Simulation summary

Q: What does HSE06 give for the (100) surface of In2AlP3 (space group I-4m2) (ending in In2AlP3 over In2AlP3, from the bulk band edges)?
A: The CBM depth below vacuum is 3.64 eV.

Q: What does r2SCAN with HSE06 band edges give for the V$_{Lu}$ defect in orthorhombic LuBiO$_3$ (space group Pnma, orthorhombic) (defect formation energy minimized over growth conditions)?
A: The midgap formation energy is -0.21 eV.

Task: estimate the HSE06 result for a (01$\bar{1}$5) slab of rhombohedral BaNi$_2$(AsO$_4$)$_2$ (space group R$\bar{3}$, rhombohedral) (O termination above O, from the bulk band edges).
Answer: ionization energy 8.42 eV

Q: What does r2SCAN with HSE06 band edges give for Cu vacancy in LaBiCu2O2S2 (space group P4mm)?
A: The (-/0) thermodynamic transition level above the valence band edge is 0.02 eV and the (-/0) thermodynamic transition level below the conduction band edge is 1.40 eV.

Q: What does HSE06 give for a (1 0 0) slab of orthorhombic BaCaSn$_2$O$_6$ (space group Pmn2$_1$, orthorhombic) (O termination above O and 2 Sn, from the bulk band edges)?
A: The ionization energy is 6.93 eV.

Q: What does r²SCAN give for a (0 1 0) slab of monoclinic CuV$_4$O$_{11}$ (space group Cm, monoclinic) (CuV$_4$O$_{11}$ termination above CuV$_4$O$_{11}$)?
A: The energy of occupied surface states above the valence band maximum is 0.41 eV and the half the trace of the surface stress tensor (tensile positive) is 0.0 N/m.

Q: What does r2SCAN with HSE06 band edges give for Sm on La's site in LaAlO3 (space group Cmcm) (site 8e at 0.33 0 0) (remark: 4f levels left out)?
A: The (0/+) thermodynamic transition level above the valence band edge is 0.89 eV and the (0/+) thermodynamic transition level below the conduction band edge is 5.19 eV.

Task: estimate the HSE06 result for the Ni$_{Nb}$ defect in monoclinic InNbO$_4$ (space group C2/m, monoclinic).
Answer: (2-/-) thermodynamic transition level above the valence band edge 1.90 eV, (2-/-) thermodynamic transition level below the conduction band edge 3.15 eV, (3-/2-) thermodynamic transition level above the valence band edge 3.20 eV and (3-/2-) thermodynamic transition level below the conduction band edge 1.85 eV

Q: What does HSE06 give for Zn$_{Ga}$–Zn$_{Ga}$ in zinc-blende GaAs (space group F$\bar{4}$3m, cubic)?
A: The binding energy (p-type limit, E$_F$ = E$_v$, positive = bound) is -0.05 eV, the binding energy (E$_F$ = E$_v$ + E$_g$/2, positive = bound) is -0.30 eV, the binding energy (n-type limit, E$_F$ = E$_c$, positive = bound) is -0.30 eV and the binding energy (neutral pair from neutral constituents, positive = bound) is -0.05 eV.

Q: What does r2SCAN with HSE06 band edges give for Cu vacancy in Tb3CuSnS7 (space group P63) (in the growth that favours it most)?
A: The ΔE$_f$(q = +1) with the Fermi energy at the VBM is 0.91 eV and the ΔE$_f$(q = -1) with the Fermi energy at the VBM is 1.74 eV.

Q: What does r2SCAN with HSE06 band edges give for the V$_{Si}$ defect in orthorhombic Os$_2$Si$_3$ (space group Pbcn, orthorhombic) (Wyckoff position 8d at (0.07, 0.2, 0.94), chemical potential limit that minimizes the defect formation energy)?
A: The midgap formation energy is 2.67 eV.

Task: estimate the r²SCAN result for a (0 0 1) slab of orthorhombic CaMoO$_3$ (space group Pnma, orthorhombic) (2 O termination above O).
Answer: surface energy σ 1.43 J m-2

Task: estimate the r²SCAN result for a (1 1 1) slab of inverse Heusler Fe$_2$CoGa (half a plane of Fe termination above Ga and, on the other side, half a plane of Fe termination above Fe and Co).
Answer: mean specific surface energy 2.19 J m-2 and azimuthally averaged mean surface stress (tensile > 0) 2.2 N/m

Task: estimate the r²SCAN result for a (0 0 1) slab of tetragonal Zr$_5$Ge$_4$ (space group P4$_1$2$_1$2, tetragonal) (Zr termination above Ge).
Answer: vacuum work function 4.03 eV

Q: What does HSE06 give for a (1 0 0) slab of orthorhombic Cd$_4$Te$_3$S (space group Pmn2$_1$, orthorhombic) (Cd$_2$TeS termination above Cd, from the bulk band edges)?
A: The CBM depth below vacuum is 4.17 eV.

Q: What does r²SCAN give for a random solid solution of Cr$_{1.25}$V$_{3.75}$Si$_3$ (space group I4/mcm, tetragonal)?
A: The average sphere-integrated spin moment magnitude per V atom is 0.44 μB and the average sphere-integrated spin moment magnitude per Cr atom is 1.75 μB.